Computed values

monoclinic Sr2CrSbO6 [C2/m, #12] by r2SCAN -> magnetic moment 0.30 μB/atom
orthorhombic Pt6ZnGa [Cmmm, #65] by r2SCAN -> density of states within about 0.4 eV of the Fermi level 0.893 states/eV per atom, highest zone-centre vibration of the computed cell 192.4 cm⁻¹
wurtzite cadmium(II) telluride [P63mc, #186], at 2 gigapascals by r2SCAN -> change in volume -4.343 %
tetragonal AgGa3As2Se2 [P-4m2, #115], -1.2% (110) biaxial strain by CAM-B3LYP -> volume 23.8 Å³/atom
trigonal CsRbSeF6 [P3m1, #156] by PBEsol (remark: doubtful) -> electron effective mass 1.73 m_e
AlGaSe5 [I-4], at 0.5 GPa by r2SCAN+D3(BJ)-ATM -> static dielectric constant 21.9
Mg2Cd3ZnTe6 [C222] by PET-OMAD-S (machine-learned potential) -> formation energy -0.53 eV/atom
TiVMoRu [F-43m] by optB88-vdW -> volume 14.5 Å³/atom
trigonal Al3PAsSb [P3m1, #156] by PBE0 -> volume 24.0 Å³/atom
cubic CuGaSn [F-43m, #216] by PBEsol -> density of states within about 0.2 eV of the Fermi level 0.359 states/eV per atom, mean Fermi velocity 11.54 10⁵ m/s, shear modulus (Hill average) 22.30 GPa, Young's modulus (Hill average) 61.21 GPa, elastic constant C11 112.3 GPa, elastic constant C12 64.09 GPa
Ti4S5Te3 [P3m1], +1.2% uniaxial strain along [11-20] by HSE06+D3(BJ) -> computed band gap 0.00 eV
cubic TiCoCuSn [F-43m, #216] by MN15 -> computed band gap 1.64 eV
rhombohedral In2Al3As3P2 [R3m, #160], -0.5% (0001) biaxial strain by RS-DDH -> computed band gap 2.09 eV
rhombohedral MgGeTe2 [R-3m, #166] by GLLB-SC -> hole mass (harmonic mean over directions) 0.910 m_e
Ta3Ru [Immm] by r2SCAN -> volume 16.8 Å³/atom
trigonal Ca2CuZn6 [P-3m1, #164] by SevenNet-l3i5 (machine-learned potential) -> bulk modulus 56 GPa